Computed values

gas-phase reaction Ru(C6H6) + Si(OH)4 → RuH(OSi(OH)3)(C6H6), second reactant: a molecular model of a silanol, in a model with no Si-H; surface modeled: silica / r2SCAN-D4//ωB97X-D3(BJ) (ωB97X-V for some structures) (remark: not checked against measurements; another of the model's groups binds in the highest saddle, which may lie too low) / enthalpy of activation at 298 K (singlet pathway, from separated reactants): -48.3 kJ mol⁻¹
formation of TaF4 and CH3F from TaF5 and CH3 via gas-phase abstraction / r2SCAN-D4//ωB97X-D3(BJ) (remark: the same calculation in ωB97M-V missed its lab check on activation energies; the saddle lies below the separated products; strong spin-orbit coupling is left out) / activation enthalpy at 298 K relative to the separated reactants on the doublet surface: 127.8 kJ mol⁻¹
protolytic ligand substitution of WCl6(g) with CH3CH(CH3)OH(g) that produces W(CH3CH(CH3)O)Cl5(g) and releases HCl(g) / PBE0-D3(BJ)//ωB97X-D3(BJ) (ωB97X-V for some structures) (remark: the same calculation in ωB97M-V missed its lab check on activation energies) / enthalpy of activation at 298 K (singlet pathway, from separated reactants): 60.6 kJ mol⁻¹
gas-phase reaction SiH3Cl → SiHCl + H2 / PBE0-D3(BJ) (remark: the same calculation in ωB97M-V missed its lab check) / single-step enthalpy barrier at 298 K: 249.0 kJ mol⁻¹ / entropy change from reactants to transition state at 298 K and 1 bar, one step: 16 J/(mol K)
ligand redistribution Ta(CH3)3Cl2(g) + Si2H6(g) → TaH(CH3)3Cl(g) + SiH3SiH2Cl(g) / r2SCAN-D4//ωB97X-D3(BJ) (remark: not checked against measurements) / enthalpy of activation at 298 K (singlet pathway, from separated reactants): 104.9 kJ mol⁻¹
the gas-phase reaction AlH2(iPr-amd) → AlH2(CH3) + CH3CH(CH3)NCNCH(CH3)CH3, iPr-amd: N,N'-diisopropylacetamidinate / rev-vdW-DF2//PBE0-D3(BJ) (remark: the same calculation in ωB97M-V missed its lab check on main-group barriers; the saddle lies below the separated products; a bond opens before this saddle, over an unknown barrier) / single-step activation enthalpy at 298 K: 223.4 kJ mol⁻¹
gas-phase reaction GaCl2(OiPr) → GaCl2(OH) + propene / ωB97M(2)//PBE0-D3(BJ) (remark: not checked against measurements) / single-step enthalpy barrier at 298 K: 240.2 kJ mol⁻¹
the gas-phase reaction AlH2(iPr-amd) → AlH(CH3CH(CH3)NC(CH2)NCH(CH3)CH3) + H2, iPr-amd: N,N'-diisopropylacetamidinate / rev-vdW-DF2//PBE0-D3(BJ) (remark: the same calculation in ωB97M-V missed its lab check on main-group barriers) / single-step activation enthalpy at 298 K: 185.6 kJ mol⁻¹
gas-phase reaction SiHMe(OEt)2 + H2O → SiHMe(OH)(OEt) + EtOH / ωB97M(2)//PBE0-D3(BJ) (remark: not checked against measurements; the barrier from the reactants' complex may be much higher) / ΔH‡ (298 K), one step, relative to separated reactants: 92.8 kJ mol⁻¹
the gas-phase reaction AlHF2 → AlF + HF / ωB97M-V//PBE0-D3(BJ) (remark: this method missed its lab check on main-group barriers) / single-step activation enthalpy at 298 K: 302.7 kJ mol⁻¹
homogeneous gas-phase protolytic reaction between RuOF4 and HCl producing RuOClF3 and HF / CCSD(T)//ωB97X-D3(BJ) (remark: the same calculation in ωB97M-V missed its lab check on activation energies; part of the path wasn't followed, so the barrier may be higher; its basis overbinds saddles with such heavy atoms, so the barrier is probably too low) / enthalpy of activation at 298 K (singlet pathway, from separated reactants): 33.6 kJ mol⁻¹
gas-phase reaction SiH3(NEt2) → SiH3(NHEt) + C2H4 / CCSD(T)//PBE0-D3(BJ) (remark: not checked against measurements) / single-step enthalpy barrier at 298 K: 285.9 kJ mol⁻¹